Simulation summary

WSnO5 (Cc), at 4 GPa
functional: r²SCAN
lattice parameter a: 12.93 Å
unit-cell edge length b: 4.791 Å
c-axis length: 5.476 Å
theoretical density: 7.787 g/cm^3
mean NN distance: 1.869 Å
min. Sn–1NN distance: 1.937 Å

Ti2C (R-3m)
functional: LDA
electronic DOS in a window of about ±0.2 eV centered on the Fermi energy: 0.637 states/eV per atom
avg. Fermi velocity v_F: 2.852 10⁵ m/s

CuPtCrF6 (P-31c)
functional: PBE+U
average volume per atom: 13.5 A^3/atom

Al2GaInN4 (Pm), +2.4% biaxial strain in the (010) plane
functional: GGA-PBEsol
theoretical bandgap: 1.27 eV

RuBiO3 (R3c), -1.2% uniaxial strain along [0001]
functional: r²SCAN
mean transverse strain ε_trans: 0.254 %

Mn2PCl (P3m1), spins alternating (11-20) planes
functional: GGA-PBEsol
magnetic moment: 0.00 μ_B/atom

hexagonal Na3Sb, -1.5% biaxial strain in the (0001) plane
functional: PET-OMAD-S (machine-learned potential)
remark: without LO-TO splitting
ω_max(Γ): 204 cm-1

Co7Mo3Ti3 (R3m), +0.75% biaxial strain in the (11-20) plane
functional: GGA-PBE
electronic DOS in a window of about ±0.4 eV centered on the Fermi energy: 1.216 states/eV per atom

calcite LuBO3
functional: GGA-PBEsol
lattice parameter a: 4.915 Å
c-axis length: 16.08 Å
theoretical density: 6.922 g/cm^3
mean NN distance: 1.552 Å
experimental value: a = 4.91, c = 16.21 Å (calcite, 298 K); LuBO3 (phase not stated): density = 6.9 g/cm³

Co2Fe2BC (Pm), +1.5% uniaxial strain along [100]
functional: PET-OMat-S (machine-learned potential)
average volume per atom: 9.6 A^3/atom

ZrSnBa2O6 (P4/mmm)
functional: SevenNet-0 (machine-learned potential)
average volume per atom: 15.1 A^3/atom

ZnCdSSe (P3m1)
functional: MACE-MPA-0 (machine-learned potential)
B_0: 53 GPa